Computed values

formula & space group & case & theory & remark & result \\
\hline
triclinic Lu₅O₂₄Y₁₁ & P1 & - & DFT (r2SCAN) & - & frequency of the strongest IR mode 285 cm⁻¹; integrated molar absorption coefficient of the strongest IR band 3934 km/mol; summed IR intensity ΣI_IR 32313 km/mol; maximum polar LO phonon wavenumber 623 cm⁻¹ \\
HgZn3S4 & Pmn21 & - & DFT (r2SCAN) & - & elastic modulus c11 112 GPa; elastic modulus c12 56.8 GPa; elastic modulus c13 45.8 GPa; elastic modulus c22 112 GPa; elastic modulus c23 45.6 GPa; elastic modulus c33 137 GPa \\
orthorhombic N₇P₄Rb & Pnma & - & DFT (r2SCAN) & - & maximum polar LO phonon wavenumber 1366 cm⁻¹ \\
SiSe2 & I4/mcm & - & hybrid DFT (HSE06) & - & optical dielectric constant 4.46; refractive index 2.11; n_max − n_min 0.473; below-gap reflectance 0.128; electronic dipole polarizability 11.6 Å³ per formula unit \\
orthorhombic Bi₂O₆Se & Ccce & - & DFT (r2SCAN) & without LO-TO splitting & highest phonon wavenumber at q = 0 (without LO–TO splitting) 859 cm⁻¹ \\
monoclinic AgCuF₆Sc & C2/c & at T = 300 K & DFT (r2SCAN) & - & median mean free path of heat-carrying phonons 3.1 nm; median group velocity v_g of the heat carriers 1.5 km s⁻¹; median relaxation time τ of the heat carriers 2.1 ps \\
spinel CuIr₂S₄ & - & - & DFT (r2SCAN) & - & Cu RMS displacement per axis at 0 K 0.047 Å; Ir RMS displacement per axis at 0 K 0.029 Å; S RMS displacement per axis at 0 K 0.044 Å \\
orthorhombic caesium tetrafluoroberyllate & Pnma & - & DFT (r2SCAN) & - & largest phonon frequency in the Brillouin zone 865 cm⁻¹; highest LO phonon frequency at Γ 865 cm⁻¹; mean vibrational frequency 267 cm⁻¹; Debye temperature θ_D from the average phonon frequency 512 K; width of the widest forbidden frequency range between phonon bands 243 cm⁻¹; zero-point energy 49.7 meV/atom \\